Computed values

| formula | space group | functional | colour parameter L* | CIELAB a* (+ red, − green) | color parameter b* | CIELAB chroma C* |
|---|---|---|---|---|---|---|
| Al₄Au₃GeY₂ | P4̄m2, tetragonal | r²SCAN | 77 | -2 | -1 | 2 |
| Ba₂In₆Mg | P3̄m1, trigonal | r²SCAN | 84 | -1 | 3 | 3 |
| CoMnZn | I4mm, tetragonal | r²SCAN | 75 | 1 | 0.00 | 1 |
| CaNi6Si4 | P-6m2 | r²SCAN | 77 | -3 | 7 | 7 |
| Al₂Cr₃Fe | P4mm, tetragonal | r²SCAN | 77 | 2 | 1 | 2 |
| MgPt₆Zr | P4/mmm, tetragonal | r²SCAN | 80 | 2 | -8 | 8 |
| Al₃Mg₂Pd | P6₃/mmc, hexagonal | r²SCAN | 86 | 1 | 1 | 1 |
| Ta2OsB2 | P4/mnc | r²SCAN | 77 | -2 | 4 | 4 |
| RuSe | P4/nmm, tetragonal | r2SCAN+rVV10 | 73 | 2 | -3 | 3 |
| Ir₅MgSc₄ | P4/mmm, tetragonal | r²SCAN | 79 | 2 | 20 | 20 |
| LaNiRhZn | R3m, rhombohedral | r²SCAN | 79 | -1 | 1 | 2 |
| FeIr₄Ru₄ | I4/mmm, tetragonal | r²SCAN | 89 | 0.00 | 2 | 2 |
| Cu₂Y₂Zn | Immm, orthorhombic | r²SCAN | 85 | -3 | 14 | 14 |
| Ca2Au3ZnAl4 | P-4m2 | r²SCAN | 84 | 1 | 5 | 5 |
| CoNiSc₂ | P4/mmm, tetragonal | r²SCAN | 70 | 0.00 | -4 | 4 |
| IrMgPtTi | I4̄m2, tetragonal | r²SCAN | 78 | 0.00 | 2 | 2 |
| Ca₅GaZn₄ | P4/mmm, tetragonal | r²SCAN | 78 | -3 | -4 | 5 |
| As₃La₂PPd₄ | P4̄m2, tetragonal | r²SCAN | 72 | -1 | -2 | 2 |
| Bi₄CaRh₆ | P6̄m2, hexagonal | r²SCAN | 78 | -1 | 5 | 5 |
| Pd₂PtSb₄ | C2/m, monoclinic | r²SCAN | 83 | 0.00 | 0.00 | 0.00 |
| CrMn₂Nb₃ | P4/mmm, tetragonal | r²SCAN | 82 | -1 | -1 | 2 |
| BPt₈Y₂ | Amm2, orthorhombic | r²SCAN | 83 | 1 | 4 | 4 |
| C₂SbTeTi₄ | P6̄m2, hexagonal | r²SCAN | 73 | 5 | 6 | 8 |
| Sc2CuZn | P4/mmm | r²SCAN | 70 | 3 | 0.00 | 3 |
| Ga₂NiPt₂ZnZr₃ | Amm2, orthorhombic | r²SCAN | 79 | 2 | 2 | 3 |
| BaPRh | Cmce, orthorhombic | r²SCAN | 68 | 4 | 3 | 5 |
| BaMg2InSi | I4mm | r²SCAN | 75 | 2 | 2 | 3 |
| CeCu₂Si₂ | I4/mmm, tetragonal | r²SCAN | 77 | 1 | 2 | 2 |
| Ti2Co3Pt3 | Pmmm | r²SCAN | 85 | 0.00 | 1 | 1 |
| CuMg₂Y₂ | Ibam, orthorhombic | r²SCAN | 84 | 0.00 | 3 | 3 |
| DyRhZn | Pnma, orthorhombic | r²SCAN | 79 | 0.00 | 1 | 1 |
| Fe₅Ni₄ | I4/mmm, tetragonal | r²SCAN | 83 | 0.00 | 3 | 3 |